DFT results

At the HSE06 on r2SCAN geometries level, an O atom (bonded to 2 Ga and 2 Zn at 1.85 to 2.15 Å) in amorphous Ga-Zn oxide (Ga:Zn = 2:1) (defect-free, quenched sample 3) (remark: such values missed their lab check; a learned potential made the glass) shows a quadrupole coupling C_Q of ¹⁷O of -2.65 MHz. At the DFT-r2SCAN level, an O atom (bonded to 2 In, 1 Ga and 1 Zn; to 1 In, 1 Ga and 1 Zn without the defect; 3.68 Å from the defect) at an O vacancy holding one H (charge -1; as H on metal; the missing O was bonded to 1 In, 1 Ga and 1 Zn; nearest metals Zn at 1.9 Å, Ga at 1.9 Å, In at 2.2 Å, Ga at 3.2 Å and In at 3.7 Å) in amorphous In-Ga-Zn oxide (In:Ga:Zn = 3:2:1) (remark: such values missed their lab check; a learned potential made the glass; metals trap two of the electrons, and in HSE06 such forms are almost never as stable as charge +1) shows a quadrupole coupling C_Q of ¹⁷O of -2.84 MHz and a field-gradient asymmetry η of 0.81. At the DFT-r2SCAN level, an O atom (bonded to 3 In and 1 Ga; 2.65 Å from the defect) at an O vacancy with one H 3.2 Å away (charge -1; as H on metal; the missing O was bonded to 3 In and 1 Ga; the metals nearest to the vacant site are Ga at 1.7 Å, In at 1.8 Å, In at 2.5 Å, Ga at 3.6 Å and Ga at 3.7 Å) in amorphous InGaO_x (In/Ga = 1/1) (remark: such values missed their lab check; a learned potential made the glass; metals trap two of the electrons, and in HSE06 such forms are almost never as stable as charge +1) shows a quadrupole coupling C_Q of ¹⁷O of -1.96 MHz and a field-gradient asymmetry η of 0.80. According to HSE06 on r2SCAN geometries, an O atom (bonded to 1 In and 2 Ga; 2.89 Å from the defect) at an O vacancy holding one H (charge +1; as H on metal; the missing O was bonded to 1 In, 1 Ga and 1 Zn; nearest metals Ga at 1.8 Å, Zn at 2.3 Å, In at 2.6 Å, Ga at 3.2 Å and Zn at 3.3 Å) in amorphous In-Ga-Zn oxide (In:Ga:Zn = 1:2:1) (remark: such values missed their lab check; a learned potential made the glass) has a quadrupole coupling C_Q of ¹⁷O of 6.37 MHz. At the LAK on r2SCAN geometries level, an O atom (bonded to 2 In and 1 Zn; 2.31 Å from the defect) at an O vacancy holding one H (charge +1; as H on metal; the missing O was bonded to 2 In and 2 Zn; nearest metals Zn at 1.5 Å, In at 2.2 Å, In at 2.3 Å, Zn at 2.3 Å and Zn at 3.4 Å) in amorphous InGaZnO_x (In/Ga/Zn molar ratio 3/1/1) (remark: such values missed their lab check; a learned potential made the glass) shows a quadrupole coupling C_Q of ¹⁷O of 4.69 MHz. According to HSE06 on r2SCAN geometries, an O atom (bonded to 1 In, 1 Ga and 2 Zn; 3.53 Å from the defect) at interstitial H (charge -1; as H on metal; nearest metals Zn at 1.6 Å, Zn at 1.7 Å, Ga at 3.0 Å, Ga at 3.1 Å and Zn at 3.6 Å) in amorphous InGaZnO_x (In/Ga/Zn molar ratio 1/1/4) (remark: such values missed their lab check; a learned potential made the glass; usually not the lowest form at this charge) has a quadrupole coupling C_Q of ¹⁷O of 3.65 MHz. According to LAK on r2SCAN geometries, an O atom (bonded to 1 Ga and 2 Zn; 3.89 Å from the defect) at interstitial H (charge -1; as a hydroxyl; nearest metals Zn at 2.5 Å, Ga at 2.5 Å, Zn at 2.6 Å, Ga at 2.7 Å and Zn at 2.8 Å) in amorphous In-Ga-Zn oxide (In:Ga:Zn = 1:1:2) (remark: such values missed their lab check; a learned potential made the glass; metals trap two of the electrons, and in HSE06 such forms are almost never as stable as charge +1; includes a lasting rearrangement of the glass) has a quadrupole coupling C_Q of ¹⁷O of 3.93 MHz. According to HSE06 on r2SCAN geometries, an O atom (bonded to 3 Ga; 3.02 Å from the defect) at an O vacancy holding one H (charge -1; as H on metal; the missing O was bonded to 3 Ga; nearest metals Ga at 1.7 Å, Ga at 1.7 Å, Ga at 1.7 Å, Ga at 3.5 Å and Ga at 3.7 Å) in amorphous InGaZnO_x (In/Ga/Zn molar ratio 1/4/1) (remark: such values missed their lab check; a learned potential made the glass; metals trap two of the electrons, and in HSE06 such forms are almost never as stable as charge +1) has a quadrupole coupling C_Q of ¹⁷O of 4.54 MHz. According to LAK on r2SCAN geometries, an O atom (bonded to 1 In and 2 Ga; 3.26 Å from the defect) at an O vacancy holding one H (charge +1; as H on metal; the missing O was bonded to 3 Ga; nearest metals Ga at 1.8 Å, Ga at 2.0 Å, Ga at 2.1 Å, Ga at 3.1 Å and Ga at 3.6 Å) in amorphous In-Ga oxide (In:Ga = 1:5) (remark: such values missed their lab check; a learned potential made the glass) has a quadrupole coupling C_Q of ¹⁷O of 5.42 MHz. At the HSE06 on r2SCAN geometries level, an O atom (bonded to 3 In and 1 Zn; 3.48 Å from the defect) at an O vacancy holding one H (charge +1; as H on metal; the missing O was bonded to 3 In; nearest metals In at 2.0 Å, In at 2.3 Å, In at 3.4 Å, In at 3.6 Å and In at 3.8 Å) in amorphous InZnO_x (In/Zn = 2/1) (remark: such values missed their lab check; a learned potential made the glass) shows a quadrupole coupling C_Q of ¹⁷O of 2.35 MHz. According to DFT-r2SCAN, an O atom (bonded to 1 In and 2 Ga; 3.69 Å from the defect) at interstitial H (charge -1; as a hydroxyl; nearest metals Ga at 2.4 Å, Ga at 2.5 Å, Ga at 2.7 Å, Ga at 2.8 Å and In at 3.2 Å) in amorphous InGaO_x (In/Ga = 1/2) (remark: such values missed their lab check; a learned potential made the glass; it may ionize in a larger cell; metals trap two of the electrons, and in HSE06 such forms are almost never as stable as charge +1) has a quadrupole coupling C_Q of ¹⁷O of 5.76 MHz and a field-gradient asymmetry η of 0.40. At the HSE06 on r2SCAN geometries level, an O atom (bonded to 4 In; 3.57 Å from the defect) at an O vacancy holding one H (charge +1; as H on metal; the missing O was bonded to 2 In and 2 Ga; nearest metals Ga at 1.8 Å, In at 2.2 Å, Ga at 2.3 Å, In at 2.4 Å and Ga at 3.4 Å) in amorphous In-Ga oxide (In:Ga = 2:1) (remark: such values missed their lab check; a learned potential made the glass; the structure isn't a minimum in HSE06) shows a quadrupole coupling C_Q of ¹⁷O of -2.92 MHz. At the LAK on r2SCAN geometries level, an O atom (bonded to 2 Ga and 1 Zn; 2.36 Å from the defect) at an O vacancy (charge +2; the missing O was bonded to 2 In and 1 Ga; nearest metals Ga at 2.0 Å, In at 2.4 Å, In at 2.4 Å, Zn at 3.1 Å and Ga at 3.3 Å) in amorphous InGaZnO_x (In/Ga/Zn molar ratio 2/1/2) (remark: such values missed their lab check; a learned potential made the glass) shows a quadrupole coupling C_Q of ¹⁷O of 4.74 MHz. According to LAK on r2SCAN geometries, an O atom (bonded to 1 In and 3 Zn; 2.57 Å from the defect) at an O vacancy with one H 2.3 Å away (charge -1; as H on metal; the missing O was bonded to 1 In and 3 Zn; the metals nearest to the vacant site are In at 1.5 Å, Zn at 1.7 Å, Zn at 1.9 Å, Zn at 2.4 Å and Zn at 3.4 Å) in amorphous InZnO_x (In/Zn = 1/1) (remark: such values missed their lab check; a learned potential made the glass; it may ionize in a larger cell; metals trap two of the electrons, and in HSE06 such forms are almost never as stable as charge +1) has a quadrupole coupling C_Q of ¹⁷O of -3.69 MHz. At the HSE06 on r2SCAN geometries level, an O atom (bonded to 2 Ga and 1 Zn; 2.67 Å from the defect) at interstitial H (charge -1; as H on metal; nearest metals Zn at 1.7 Å, Ga at 1.7 Å, Zn at 2.8 Å, Ga at 3.1 Å and Ga at 3.1 Å) in amorphous GaZnO_x (Ga/Zn = 5/1) (remark: such values missed their lab check; a learned potential made the glass; usually not the lowest form at this charge) shows a quadrupole coupling C_Q of ¹⁷O of 4.76 MHz. At the HSE06 on r2SCAN geometries level, an O atom (bonded to 1 In and 3 Zn; 3.31 Å from the defect) at an O vacancy holding one H (charge +1; as H on metal; the missing O was bonded to 2 In and 2 Zn; nearest metals Zn at 1.9 Å, In at 2.3 Å, Zn at 2.6 Å, In at 2.7 Å and Zn at 3.1 Å) in amorphous InZnO_x (In/Zn = 1/2) (remark: such values missed their lab check; a learned potential made the glass) shows a quadrupole coupling C_Q of ¹⁷O of -2.62 MHz. At the HSE06 on r2SCAN geometries level, an O atom (bonded to 2 In and 2 Zn; 2.81 Å from the defect) at an O vacancy holding one H (charge +1; as H on metal; the missing O was bonded to 1 In, 1 Ga and 1 Zn; nearest metals Zn at 1.9 Å, In at 2.2 Å, In at 3.0 Å, Zn at 3.1 Å and Zn at 3.1 Å) in amorphous In-Ga-Zn oxide (In:Ga:Zn = 2:1:3) (remark: such values missed their lab check; a learned potential made the glass; includes a lasting rearrangement of the glass) shows a quadrupole coupling C_Q of ¹⁷O of -2.50 MHz. According to HSE06 on r2SCAN geometries, an O atom (bonded to 2 Ga and 1 Zn at 1.85 to 1.99 Å) in amorphous Ga-Zn oxide (Ga:Zn = 1:1) (defect-free, quenched sample 6) (remark: such values missed their lab check; a learned potential made the glass) has a quadrupole coupling C_Q of ¹⁷O of 4.87 MHz. According to LAK on r2SCAN geometries, an O atom (of a hydroxyl; neighbours Zn at 1.99 Å (which has 4 O), Zn at 2.04 Å (4 O), Zn at 2.07 Å (5 O); H at 0.999 Å; 1.0 Å from the defect) at interstitial H (charge +1; as a hydroxyl; nearest metals Zn at 2.3 Å, Zn at 2.4 Å, Zn at 2.6 Å, Zn at 2.7 Å and Zn at 2.8 Å) in amorphous InZnO_x (In/Zn = 1/5) (remark: such values missed their lab check; a learned potential made the glass; includes a lasting rearrangement of the glass) has a quadrupole coupling C_Q of ¹⁷O of -4.63 MHz and a field-gradient asymmetry η of 0.19. According to DFT-r2SCAN, an O atom (bonded to 3 Ga; 2.82 Å from the defect) at an O vacancy holding one H (charge +1; as H on metal; the missing O was bonded to 3 Ga; nearest metals Ga at 1.7 Å, Ga at 1.9 Å, Ga at 2.8 Å, Ga at 2.9 Å and Ga at 3.2 Å) in Ga<sub>2</sub>O<sub>3</sub> in the amorphous phase (remark: such values missed their lab check; a learned potential made the glass) has a quadrupole coupling C_Q of ¹⁷O of 4.13 MHz and a field-gradient asymmetry η of 0.17. At the LAK on r2SCAN geometries level, an O atom (bonded to 3 In and 1 Ga; 2.93 Å from the defect) at interstitial H (charge -1; as a hydroxyl; nearest metals In at 2.4 Å, In at 2.6 Å, In at 2.8 Å, In at 2.8 Å and In at 3.5 Å) in amorphous InGaO_x (In/Ga = 3/1) (remark: such values missed their lab check; a learned potential made the glass; it may ionize in a larger cell; metals trap two of the electrons, and in HSE06 such forms are almost never as stable as charge +1; includes a lasting rearrangement of the glass; the sign means little, as η is near 1) shows a quadrupole coupling C_Q of ¹⁷O of -2.91 MHz. At the DFT-r2SCAN level, an O atom (bonded to 2 In and 1 Zn; to 3 In and 1 Zn without the defect; 2.94 Å from the defect) at an O vacancy holding one H (charge +1; as H on metal; the missing O was bonded to 1 In and 2 Zn; nearest metals Zn at 1.9 Å, Zn at 2.0 Å, In at 2.3 Å, Zn at 2.8 Å and Zn at 3.1 Å) in amorphous InGaZnO_x (In/Ga/Zn molar ratio 5/1/6) (remark: such values missed their lab check; a learned potential made the glass; includes a lasting rearrangement of the glass) shows a quadrupole coupling C_Q of ¹⁷O of 2.40 MHz and a field-gradient asymmetry η of 0.05. According to LAK on r2SCAN geometries, an O atom (bonded to 3 In; 3.46 Å from the defect) at an O vacancy holding two H (charge 0; as two H on metals; the missing O was bonded to 3 In; nearest metals In at 2.0 Å, In at 2.1 Å, In at 2.2 Å, In at 3.3 Å and Zn at 3.3 Å) in amorphous InZnO_x (In/Zn = 5/1) (remark: such values missed their lab check; a learned potential made the glass) has a quadrupole coupling C_Q of ¹⁷O of 3.27 MHz. At the HSE06 on r2SCAN geometries level, an O atom (bonded to 1 In, 1 Ga and 2 Zn; 3.79 Å from the defect) at interstitial H (charge -1; as a hydroxyl; nearest metals In at 2.4 Å, In at 2.6 Å, Zn at 2.6 Å, Zn at 2.8 Å and Ga at 2.9 Å) in amorphous InGaZnO<sub>4</sub> cooled from the melt at 270 K/ps (remark: such values missed their lab check; a learned potential made the glass; it may ionize in a larger cell; metals trap two of the electrons, and in HSE06 such forms are almost never as stable as charge +1; includes a lasting rearrangement of the glass) shows a quadrupole coupling C_Q of ¹⁷O of 3.61 MHz.